According to PBEsol, LaLuAl$_2$O$_6$ [Imm2, no. 44] has an average distance between Lu and its 12 nearest neighbours of 2.649 Å.